{"compound": "monoclinic Hf1 Pt1 Si1", "space_group": "P21/m, monoclinic", "system": "(010) face, 3.9 Å thick film", "method": "PET-OMat-S (machine-learned potential)", "surface energy γ [J/m2]": 2.04}
{"compound": "Y6Co2Zn", "space_group": "Immm", "system": "Mn substituting for Co (9-fold site), 1 in 8", "method": "vdW-DF2", "electronic density of states near the Fermi level (within about 0.4 eV) [states/eV per atom]": 1.072, "spin polarization P close to the Fermi level [%]": -6.24, "total spin magnetic moment of the cell [Bohr magnetons]": 2.749, "maximum atom-resolved spin moment [Bohr magnetons]": 2.807}
{"compound": "NaPrO2", "space_group": "I41/amd", "method": "PBE0", "maximum atom-resolved spin moment [Bohr magnetons]": 1.893}
{"compound": "monoclinic ordered Ba2Si0.5Ge0.5Te4", "space_group": "Pm, monoclinic", "method": "PBEsol+D3(BJ)", "computed band-gap energy [eV]": 0.68}
{"compound": "rhombohedral Cr1 Ga1 In1 O6 Sc1", "space_group": "R3, rhombohedral", "method": "B3PW91", "net magnetization [μB/atom]": 0.30}
{"compound": "Zr3VN", "space_group": "C2/m", "method": "PBEsol+DMFT", "maximum long-time d-shell magnetic moment in the paramagnetic phase [Bohr magnetons]": 0.322, "maximum instantaneous local moment of a d shell [Bohr magnetons]": 1.879, "QP mass enhancement": 1.151}
{"compound": "orthorhombic Sn1 Ti2", "space_group": "Cmcm, orthorhombic", "system": "(001) face, 6.6 Å thick film", "method": "r²SCAN", "average nearest-neighbor distance [Å]": 2.825, "film thickness (nucleus to nucleus) [Å]": 4.631, "smallest interatomic separation [Å]": 2.778}
{"compound": "orthorhombic Ag3 Pt5", "space_group": "Cmmm, orthorhombic", "system": "neutral Pt-on-Ag antisite defect (next to 4 Ag and 8 Pt), 32 atoms/cell", "method": "BEEF-vdW", "electronic density of states near the Fermi level (within about 0.4 eV) [states/eV per atom]": 0.842}
{"compound": "Cs2MgCdP2", "space_group": "P-4m2", "method": "PBEsol+D3(BJ)", "computed largest energy gap near the Fermi level [eV]": 0.860, "computed highest occupied to lowest unoccupied eigenvalue gap [eV]": 0.860}
{"compound": "monoclinic Bi1 La1 Na2 Te4", "space_group": "P2/m, monoclinic", "system": "Zr dopant on a La site, substitution level 1/4", "method": "r²SCAN", "energy of substitution [eV]": 2.49}
{"compound": "monoclinic As3 Ga5 N1 P1", "space_group": "Cm, monoclinic", "system": "(010) face, 3.8 Å thick film", "method": "r²SCAN", "VBM depth below vacuum [eV]": 5.76}
{"compound": "orthorhombic Ca1 Ni2 P4", "space_group": "Fddd, orthorhombic", "system": "(010) face, 4.6 Å thick film", "method": "PBEsol+DMFT", "computed band-gap energy [eV]": 0.00}
{"compound": "hexagonal As1 Au1 C2 Ti4", "space_group": "P-6m2, hexagonal", "method": "r²SCAN", "cell parameter a [Å]": 3.132, "lattice parameter c [Å]": 12.78}
{"compound": "monoclinic ordered Ga1.5Al0.5NAs", "space_group": "Pm, monoclinic", "system": "neutral Al-on-As antisite defect (next to 4 Ga), 32 atoms/cell", "method": "PBEsol", "electronic density of states near the Fermi level (within about 0.4 eV) [states/eV per atom]": 0.134}
{"compound": "monoclinic ordered CrGaSe1.5S1.5", "space_group": "Cm, monoclinic", "method": "PBE0-1/3", "net magnetization [μB/atom]": 0.60}
{"compound": "cubic Fe4 Hf1 Ta1", "space_group": "F-43m, cubic", "system": "neutral vacancy on the Hf sublattice, 24 atoms/cell", "method": "mBEEF", "electronic density of states near the Fermi level (within about 0.4 eV) [states/eV per atom]": 0.669, "spin polarization P close to the Fermi level [%]": -12.33, "maximum atom-resolved spin moment [Bohr magnetons]": 2.461}